DFT results

Task: estimate the AMSET without the carriers' screening of phonons (r²SCAN's bands fitted to HSE06's, without spin-orbit coupling) result for Ra3GaN3 (Pnma) (temperature: 900, bands: hse06, carriers: electrons, doping: 19).
Answer: Seebeck coefficient with 10¹⁹ electrons per cm³ at 900 K by AMSET -250 μV/K, peak power factor with electrons at 900 K by AMSET 3.1 μW/(cm K²), peak power factor with electrons at 900 K by AMSET along the best axis 3.6 μW/(cm K²), ratio of the best axis's peak power factor with electrons at 900 K by AMSET to the worst axis's at that doping 1.5 and peak figure of merit with electrons at 900 K for an assumed lattice 0.23

Task: estimate the AMSET without the carriers' screening of phonons (r²SCAN's bands fitted to HSE06's, with spin-orbit coupling) result for Si2Te3 (C2/m) (temperature: 900, bands: hse06, carriers: electrons, doping: 19).
Answer: Seebeck coefficient with 10¹⁹ electrons per cm³ at 900 K by AMSET -571 μV/K, peak power factor with electrons at 900 K by AMSET 21.0 μW/(cm K²), peak power factor with electrons at 900 K by AMSET along the best axis 33.6 μW/(cm K²), ratio of the best axis's peak power factor with electrons at 900 K by AMSET to the worst axis's at that doping 7.8 and peak figure of merit with electrons at 900 K for an assumed lattice 1.20